Calculated properties

r2SCAN run on amorphous-phase InGaZnO4, O atom (bonded to 3 In and 1 Ga; 3.67 Å from the defect) at interstitial H (charge -1; as H on metal; nearest metals Ga at 1.6 Å, In at 2.5 Å, In at 2.8 Å, In at 3.1 Å and Ga at 3.2 Å) (remark: not checked against measurements; a learned potential made the glass; usually not the lowest form at this charge; without the cell's charged background, about 0.2 eV higher per unit of positive charge; with the core hole its sign may differ) finished: initial-state oxygen 1s core-electron binding energy minus its mean value in the film without defects = 0.08 eV, initial-state contribution to the O 1s binding energy shift, referenced to the same atom with no defect present = 0.02 eV